DFT results

Crystal, Symmetry, Case, experiment, Functional, Remark, Result
LaSr₄Ba, "Amm2, #38", -, -, HSE03, -, N(E) within ~0.4 eV of EF 1.539 states/eV per atom
AlNiLaMg, -, "film with its surfaces parallel to the (110) planes, roughly 8 angstroms thick, using the ordered phase's crystallographic axes", -, GGA-PBEsol, -, lattice parameter a 5.335 angstrom; lattice constant b 7.483 angstrom; average nearest-neighbor distance 2.521 angstrom; geometric thickness (center to center of the outermost atoms) 6.954 angstrom
SnCu₂Cl₆, "R-3, #148", -, -, rVV10, -, second-order elastic constant C33 30.19 GPa; second-order elastic constant C44 5.05 GPa; Hill-averaged Poisson ratio 0.305
NiMn₃, "I4/mmm, #139", "(100) face, film thickness 8.7 Å", -, r2SCAN meta-GGA, doubtful, magnetic moment 2.04 μ_B/atom
CoSrO₆At, "P312, #149", -, -, SCAN, doubtful: it includes the strain energy of another functional's geometry, enthalpy of formation -1.45 eV per atom
AuAgPdCr, "Pmmm, #47", -, -, PBEsol+DMFT, -, calculated energy band gap 0.00 eV
α-Al2O3, R-3c, -, band gap 9.0 eV (sapphire), DD-RSH-CAM, -, calculated largest spacing between adjacent energy levels near the Fermi level 10.10 eV; calculated occupied-unoccupied gap 10.10 eV
GaPd₈Te₂, "P-1, #2", "(100) face, film thickness 8.1 Å", -, r2SCAN meta-GGA, "doubtful: the cells may differ in a second way, such as a distortion that only some of them made, so their differences needn't come from the stated change", surface energy 1.02 J m⁻²
In₃Se₄, "R-3m, #166", -, -, HSE06+D3(BJ), -, N(E) within ~0.4 eV of EF 0.152 states/eV per atom
IrRhPd, P-3m1, -, -, HSE03, -, calculated energy band gap 0.00 eV
Y2PtSi, Amm2, "(010) surface, 5.9 Å film", -, r²SCAN+SOC, -, electron work function 3.65 eV
VPtGa, I4mm, "(110) surface, 9.8 Å film", -, HSE06 hybrid DFT, doubtful: it includes the strain energy of another functional's geometry, surface energy 1.85 J m⁻²
Ti₄N, "Pm-3m, #221", -, -, PET-MAD-S 1.6 (machine-learned potential), -, K0 157 GPa
Mg5InY8Ga2, I4mm, far pair, -, HSE06 hybrid DFT, -, N(E) within ~0.4 eV of EF 0.613 states/eV per atom
AgCuLi₁₀O₈, "C2/m, #12", -, -, SevenNet-l3i5+D3(BJ) (machine-learned potential), -, isotropic shear modulus μ (Hill approximation) 38.51 GPa; Hill Young's modulus EH 99.56 GPa; maximum zone-centre vibrational frequency of the computational cell 662.7 cm⁻¹; mixing enthalpy with respect to C2/m Li₅CuO₄ and C2/m Li₅AgO₄ 5.813 meV per atom; Hill-averaged Poisson ratio 0.293; longitudinal wave speed cL in a polycrystal 6.471 km/s
In₄Ca₉N, "P-1, #2", -, -, GGA-PBEsol, -, N(E) within ~0.4 eV of EF 0.688 states/eV per atom